Computed values

At the r2SCAN+rVV10 level, Ga₂SnBi [P2₁/m] shows a 400–700 nm absorption cross section per volume of a sphere in water in the small-particle limit of 7.9 μm²/μm³ and a 700–1350 nm absorption cross section per volume of a sphere in water in the small-particle limit of 1.1 μm²/μm³.
At the r2SCAN+rVV10 level, C₈H₈F₆N₂O₄S₂ [Cc] shows a minimum C–H interatomic distance of 1.07 Å, a minimum C–F interatomic distance of 1.33 Å, a minimum C–N interatomic distance of 1.33 Å, a C–C nearest-neighbor distance of 1.36 Å and a minimum O–S interatomic distance of 1.44 Å.